Computed values

| Formula | Symmetry | experimental value | Method | r2SCAN electron-phonon coupling constant λ at a doping of 0.05 holes per atom | Logarithmic average phonon frequency ω$_{log}$ at 0.05 holes per atom in r2SCAN [meV] | r2SCAN superconducting transition temperature from anisotropic theory with 0.05 holes per atom [K] | r2SCAN T$_{c}$ for p-type doping of 0.05 holes per atom [K] |
|---|---|---|---|---|---|---|---|
| chalcopyrite cadmium silicon arsenide | - | - | r2SCAN | 0.382 | 15.2 | 0.6 | 0.4 |
| CuYBaS$_{3}$ | Cmcm, no. 63 | - | r2SCAN | 0.129 | 15.2 | 0.0 | 0.0 |
| AgErTe$_{2}$ | P$\bar{4}$2$_{1}$m, no. 113 | - | r2SCAN | 0.249 | 6.9 | 0.0 | 0.0 |
| rock-salt PbTe | Fm-3m | PbTe (Fm-3m): superconducting temperature 1.6 K (Tl-doped with 0.5 at.% Na added) | r2SCAN | 0.40 | 6.8 | 0.4 | 0.3 |